| Crystal | Space group | Case | Method | Remark | Result |
|---|---|---|---|---|---|
| ZrTiNbN3 | C2/c | - | HSE12s | - | computed bandgap 0.00 eV |
| Ruddlesden–Popper Sr3V2O7 | I4/mmm | Sr-site Sc (Sc_{Sr}) (9-fold site), substitution level 1/12 | GGA-PBEsol | doubtful | substitutional energy 0.07 eV |
| Ta4Nb | I4/m | (001) surface, 8.2 Å film | r²SCAN | - | vacuum work function 3.68 eV |
| SrMgAg2Ga2 | P-3m1 | (10-10) surface plane, 11.6 Å slab | AM05 | - | density of states within about 0.2 eV of the Fermi energy 0.525 states/eV per atom |